Calculated properties

Crystal  Functional  Remark  Result
melt-quenched amorphous 61TiO$_2$–39SiO$_2$ (mol%)  r2SCAN+rVV10  a learned potential made the glass; this method failed its lab check; its conductivities tend to be low  thermal conductivity (Allen-Feldman, 300 K) 0.961 W/m-K; D$_{th}$ at 300 K 0.446 mm²/s
melt-quenched amorphous 74.2HfO$_2$–25.8Al$_2$O$_3$ (mol%)  r2SCAN+rVV10  a learned potential made the glass  harmonic phonon specific heat at 100 K 0.128 J/g·K; harmonic phonon specific heat at 150 K 0.200 J/g·K; harmonic phonon specific heat at 200 K 0.261 J/g·K; harmonic phonon specific heat at 250 K 0.308 J/g·K; harmonic phonon specific heat at 300 K 0.344 J/g·K; harmonic phonon specific heat at 400 K 0.391 J/g·K
melt-quenched amorphous Ge$_5$Te$_{88}$Se$_7$  r2SCAN+rVV10  a learned potential made the glass; this method failed its lab check; its conductivities tend to be low  harmonic (Allen-Feldman) thermal conductivity at 600 K 0.147 W/m-K
amorphous Zr90Al10 oxide  r2SCAN+rVV10  a learned potential made the glass  density 5.27 g cm⁻³